Compound	Space group	System	Functional	Remark	Result
InGaZnO4 in the amorphous phase	-	O atom (neighbours Zn at 2.06 Å (which has 4 O), In at 2.11 Å (5 O), In at 2.15 Å (5 O), In at 2.24 Å (6 O); 2.32 Å from the defect) at an O vacancy (charge +2; the missing O was bonded to 2 In, 1 Ga and 1 Zn; nearest metals In at 2.3 Å, In at 2.3 Å, Zn at 2.5 Å, Ga at 2.9 Å and Ga at 3.2 Å)	r²SCAN with a full core hole	such values missed their lab check; a learned potential made the glass	shift of the onset of the O K-edge absorption (relative to the same atom without the defect) -0.19 eV; shift of the centroid of the O K-edge absorption (relative to the same atom without the defect) -0.36 eV
reaction Co(EtCp)* + O* → Co* + cyclo[C(CH2CH3)(O)CHCHCHCH]* on Co(0001)	-	-	r²SCAN+rVV10//rev-vdW-DF2	the same calculation in rev-vdW-DF2 missed its lab check; its magnetic state may differ from rev-vdW-DF2's; a lower path, on which other bonds change too, may exist	activation barrier from the separately adsorbed reactants 2.08 eV
amorphous MoO3, OH coverage 4.1 nm⁻² (native MoOx model)	-	MoO2Cl2 adsorbed on a full inhibitor layer of acetylacetone (enol) (bound by Hacac + OH* → C5H7O2* + H2O; 4.1 per nm²), less one molecule per cell,, 1.46 nm² of surface per supercell	rev-vdW-DF2//r²SCAN+rVV10	not checked against measurements; it binds more strongly between the inhibitors; one patch of a glass that a learned potential made; the inhibitor has turned some surface atoms into loose molecules, and may etch	molecular adsorption energy (negative if bound) -0.50 eV
rutile GeO2	P42/mnm, no. 136	As interstitial, lowest-energy state along the hop path	PBEsol	a rival form or path lies close; not checked against measurements	relaxation volume (charge +3, Fermi level at the valence band top) 24.8 Å³; relaxation volume (charge +3, Fermi level at the conduction band bottom) 49.5 Å³
atomic N adsorbed on bare β-Si3N4(0001)	-	0.67/nm² coverage	ωB97M-V//r²SCAN+rVV10	not checked against measurements; the surface is metastable, as it has a lower form	adsorption energy (negative if bound) -3.21 eV; adsorption energy (against half a free N2 molecule) 1.79 eV
an isolated pair of neutral As and Ba atoms	-	lowest electronic state found, head-on collision, by centre-of-mass energy	scalar-relativistic CCSD(T)	not checked against measurements	distance of closest approach (at 1 eV) 2.163 Å; distance of closest approach (at 3 eV) 2.027 Å; distance of closest approach (at 100 eV) 1.205 Å; distance of closest approach (at 300 eV) 0.927 Å
metathesis reaction RhF6 + AlH3 → RhHF5 + AlH2F in the gas phase	-	-	ωB97X-D3(BJ)	a species has a lower, rearranged form	Rh-H distance (new bond in the first product) 1.55 Å; Rh-H Mayer bond order (new bond in the first product) 0.82; Hirshfeld charge on the Rh in the first product 0.92 e
gaseous BH3(thf)	-	thf: tetrahydrofuran	PBE0-D3(BJ)	-	B-H distance (centre to ligand) 1.207 Å; B-O distance (centre to ligand) 1.613 Å; intrinsic atomic orbital charge on the central B -0.33 e; Bader charge on the central B 1.88 e
Al on Ga's site near the interface of amorphous Al2O3 on amorphous InGaZnO4	-	2.2 Å into the amorphous InGaZnO4 from interface 1	r2SCAN	one site in one model; shallow levels aren't counted; includes a wider rearrangement of the stack	stable charge with the Fermi level at the VBM of amorphous InGaZnO4 2 e; stable charge with the Fermi level at the CBM of amorphous InGaZnO4 0.00 e
gas-phase F⁺ formation via e⁻ + IF → I + F⁺ + 2e⁻	-	-	ωB97M-V//ωB97X-D3(BJ)	not checked against measurements	thermochemical threshold energy at 0 K 20.08 eV
β-Ga2O3 (C2/m) with F on 2.78% of the O sites (1.6×10²¹ cm⁻³)	-	periodic array of neutral dopants, site beside 3 Ga (1 of them tetrahedral), at the undoped r2SCAN lattice, lowest competing form, moved to the site beside 4 Ga, site symmetry m	r2SCAN	not checked against measurements	energy relative to the preferred form with site symmetry m 0.22 eV; mean nearest-neighbor distance of F 2.177 Å; shortest nearest-neighbor distance of F 1.945 Å; longest nearest-neighbor distance of F 2.286 Å; displacement of F from the lattice site 0.16 Å
the reaction NHNH* → 2 NH* on Ru(10-11)	-	-	RPBE//rev-vdW-DF2	-	activation barrier from the adsorbed reactant 0.61 eV; energy of the transition state relative to the gas-phase reactant -1.78 eV